Calculated properties

cubic RhPSe [No. 198], at 10 GPa by PET-OMat-S (machine-learned potential) (remark: without LO-TO splitting) -> highest Γ-point phonon frequency 419 1/cm
orthorhombic MgGePAs [No. 24] by DFT-PBEsol (remark: without LO-TO splitting) -> highest Γ-point phonon frequency 362 1/cm